Calculated properties

1. hexagonal ZrPtAl [P-62c, no. 190], relaxed using the r2SCAN functional: LAK + Boltzmann transport with a constant relaxation time (remark: the same calculation in r2SCAN missed its lab check on Hall coefficients for a constant mean free path; so anisotropic that a polycrystal's value can lie far from the mean) 295 K ordinary Hall coeff. (low field, B along a, − for electrons, + for holes) 0.732 ×10⁻¹⁰ m³/C, 295 K low-field ordinary Hall coefficient (B along c, electrons negative, holes positive) 31.7 ×10⁻¹⁰ m³/C, ordinary Hall coefficient R0 in the weak-field limit at 295 K, averaged over directions (negative for electron-like carriers) 11.1 ×10⁻¹⁰ m³/C
2. cubic Sc3PbC [Pm-3m, no. 221], relaxed using the r2SCAN functional: r2SCAN + Boltzmann transport with a constant mean free path (remark: this method missed its lab check) ordinary Hall effect (OHE) coefficient at 295 K (weak field, negative for electrons) -4.27 ×10⁻¹⁰ m³/C